Calculated properties

crystal & system & method & remark & result \\
\hline
amorphous In-Ga oxide (In:Ga = 1:2) & O atom (bonded to 2 In and 1 Ga; 3.92 Å from the defect) at an O vacancy (charge +2; the missing O was bonded to 2 In and 1 Ga; nearest metals In at 1.6 Å, Ga at 2.6 Å, In at 2.6 Å, Ga at 3.1 Å and Ga at 3.6 Å) & r²SCAN & not checked against measurements; a learned potential made the glass; includes a lasting rearrangement of the glass; without the cell's charged background, about 0.2 eV higher per unit of positive charge; with the core hole its sign may differ & initial-state ΔBE(O 1s) vs. the O mean in the defect-free film -0.68 eV; O 1s BE shift (initial state only, same atom, defective minus pristine) -0.23 eV \\
amorphous In-Zn-O with In:Zn = 1:2 & O atom (bonded to 2 In and 2 Zn; 3.02 Å from the defect) at an O vacancy (charge 0; the missing O was bonded to 2 In and 2 Zn; nearest metals In at 1.7 Å, Zn at 2.1 Å, Zn at 2.4 Å, In at 2.6 Å and Zn at 3.2 Å) & r²SCAN & not checked against measurements; a learned potential made the glass; it may ionize in a larger cell; with the core hole its sign may differ & initial-state ΔBE(O 1s) vs. the O mean in the defect-free film -0.15 eV; O 1s BE shift (initial state only, same atom, defective minus pristine) 0.02 eV \\
amorphous Si3N4 with 4.3 F and 4.3 NH per nm² & etch step (*N)2(*NH)SiF + H2O(g) → (*N)2SiF(OH)···*NH2 (H2O adding across the Si-N back bond (to *NH)), at the Si that starts bonded to F at 1.59, N at 1.69, N at 1.80 and N at 1.84 Å, 1.16 nm² cell & transition-state theory on r²SCAN+rVV10 & this method missed its lab check on barriers; its edge-sharing tetrahedra may be unusually reactive; one patch of a glass that a learned potential made; one site of one small amorphous model; the surface is metastable, as it has a lower form & common logarithm of the rate in s⁻¹ per empty site for crossing the barrier from the gas at 1 Torr and 25 °C -19.8; common logarithm of the rate in s⁻¹ per empty site for crossing the barrier from the gas at 1 Torr and 250 °C -10.6; common logarithm of the rate in s⁻¹ per empty site for crossing the barrier from the gas at 1 Torr and 600 °C -5.6; log10 of the forward rate constant (s⁻¹) at 25 °C, starting from the adsorbed reactant -19.0; log10 of the forward rate constant (s⁻¹) at 250 °C, starting from the adsorbed reactant -5.7; log10 of the forward rate constant (s⁻¹) at 600 °C, starting from the adsorbed reactant 1.4 \\
amorphous In-Ga-O with In:Ga = 1:5 & O atom (bonded to 2 In and 1 Ga; 2.88 Å from the defect) at an O vacancy with one H 2.8 Å away (charge -1; as H on metal; the missing O was bonded to 3 Ga; the metals nearest to the vacant site are Ga at 1.5 Å, Ga at 1.7 Å, Ga at 2.2 Å, Ga at 3.2 Å and Ga at 3.3 Å) & r²SCAN & such values missed their lab check; a learned potential made the glass; metals trap two of the electrons, and in HSE06 such forms are almost never as stable as charge +1 & ¹⁷O quadrupolar coupling constant C_Q 6.21 MHz; asymmetry parameter of the nuclear quadrupole interaction 0.25 \\